Computed values

Crystal & Space group & Case & Functional & Result \\
\hline
rhombohedral STaTe & R3m & freestanding sheet, thickness of 4 layers & DFT (LDA) & density of states N(E) averaged over approximately EF ± 0.2 eV 0.931 states/eV per atom \\
B2 AlCo & - & (110) surface, 6.0 Å thick film & DFT (PBEsol) & density of states N(E) averaged over approximately EF ± 0.2 eV 0.910 states/eV per atom \\
orthorhombic NbPS & Immm & (001) surface, 11.9 Å thick film & r²SCAN+rVV10 & density of states N(E) averaged over approximately EF ± 0.2 eV 0.297 states/eV per atom \\
face-centered cubic Ti & - & - & rev-vdW-DF2 & density of states N(E) averaged over approximately EF ± 0.2 eV 1.651 states/eV per atom; average band velocity magnitude at EF 3.631 10⁵ m/s \\
CaF2-type NiSi2 & - & (111) surface, 15.7 Å thick film & LDA (VWN) & density of states N(E) averaged over approximately EF ± 0.2 eV 0.331 states/eV per atom \\
rhombohedral Pd-Zn compound PdZn & R-3m & - & DFT (LDA) & density of states N(E) averaged over approximately EF ± 0.2 eV 0.372 states/eV per atom; average band velocity magnitude at EF 8.037 10⁵ m/s \\
orthorhombic Co-Pt-Ni compound CoPtNi & Imm2 & (010) surface, 3.6 Å thick film & DFT (PBEsol) & density of states N(E) averaged over approximately EF ± 0.2 eV 1.523 states/eV per atom; electron spin polarization in an energy window around EF -74.97 %; maximum site-projected spin moment 2.022 μB \\
orthorhombic Nb-W-Mo compound NbWMo & Fmm2 & (100) surface, 6.4 Å thick film & DFT (LDA) & density of states N(E) averaged over approximately EF ± 0.2 eV 1.421 states/eV per atom \\
In2Ga & I4/mmm & (001) surface, 18.9 Å film & WC & density of states N(E) averaged over approximately EF ± 0.2 eV 0.419 states/eV per atom \\
orthorhombic nickel germanide NiGe & Pmmn & (010) surface, 6.7 Å thick film & DFT (PBE) & density of states N(E) averaged over approximately EF ± 0.2 eV 0.394 states/eV per atom \\
Ta-Al compound TaAl & - & slab cut parallel to the (110) plane, roughly 12 Å in thickness, corresponding to a {100} face of the cubic parent & DFT (LDA) & density of states N(E) averaged over approximately EF ± 0.2 eV 0.554 states/eV per atom \\
monoclinic cobalt copper telluride CoCuTe4 & P21/c & (001) surface, 12.7 Å thick film & DFT (PBE) & density of states N(E) averaged over approximately EF ± 0.2 eV 0.580 states/eV per atom \\
Sb & - & slab cut parallel to the (0001) plane, approximately 7 Å thick, with As on the outermost Sb sites & DFT (PBEsol) & density of states N(E) averaged over approximately EF ± 0.2 eV 0.183 states/eV per atom \\
Cu-Al compound CuAl & - & slab cut parallel to the (110) plane, approximately 10 Å thick, with Au on the outermost Al sites & DFT (PBE) & density of states N(E) averaged over approximately EF ± 0.2 eV 0.321 states/eV per atom \\
Nb-Mo compound Nb2Mo3 & - & slab cut parallel to the (100) plane, parent-cubic {211} orientation, thickness of about 13 Å, with replacement of the outermost molybdenum by rhenium & DFT (LDA) & density of states N(E) averaged over approximately EF ± 0.2 eV 0.740 states/eV per atom \\
TiNbGeSi3 & C2 & - & DFT (PBE) & density of states N(E) averaged over approximately EF ± 0.2 eV 0.259 states/eV per atom \\